Computed values

Na2Sn2Se3 in Cc, no. 9, (2 0 -1) slab | r2SCAN+rVV10 | surface energy per unit area 0.31 J/m2
YFeC2 in Amm2, no. 38, double counting: fixed, bands: pbesol, kelvin: 600 | PBEsol+DMFT at 600 K with a fixed double counting | proportion of states on the magnetic ions at the poorer edge of the DMFT band gap, defined as 0 if the gap is absent or set by a broad band 0.00 %
Zn3Al2Si3P8 in I-43m, no. 217 | LAK | average volume per atom 19.9 Å³/atom
TeSeO4 in P21, no. 4 | HSE06 | calculated Eg 4.47 eV
Cr5PdGa6 in Immm, no. 71, (1 2 3) slab | r2SCAN | work function Φ 4.51 eV
Ru2AgP3 in Pm, no. 6 | r2SCAN+rVV10 | average volume per atom 14.8 Å³/atom
Ca4ZrO6 in R-3c, no spin | r2SCAN | calculated minimum direct energy gap 4.11 eV
ZrWB4 in Cmmm | r2SCAN | magnetic moment per atom 0.00 Bohr magnetons per atom
Al5BiP4 in Pmm2, no. 25, no spin | r2SCAN+rVV10 | calculated Eg 0.00 eV
MoCrRh6 in P-6m2 | r2SCAN | mass density 11.53 g/cm3 | decomposition energy ΔEd (compound minus competing phases) 13 meV per atom | E_coh per atom 5.41 eV/atom | DOS at EF 0.86 per eV per atom
Ca2PtIrF8 in C2/m | HSE06 | calculated Eg 0.00 eV
VMn3Al2C2 in P63/mmc, no. 194, double counting: fixed, bands: pbesol, kelvin: 600 | PBEsol+DMFT at 600 K with a fixed double counting | proportion of states on the magnetic ions at the poorer edge of the DMFT band gap, defined as 0 if the gap is absent or set by a broad band 0.00 %
ScTi4Mn2 in R-3m, no. 166, (01-15) slab | r2SCAN | work function Φ 3.57 eV
Mn2NF3 in F-43m, no. 216 | r2SCAN+U+rVV10 | magnetic moment per atom 1.33 Bohr magnetons per atom
TiCrAs in P-62m, no. 189 | PBEsol | K0 195 GPa
InTi2RuO5 in P21/m, no. 11 | r2SCAN+U | heat of formation -2.47 eV/atom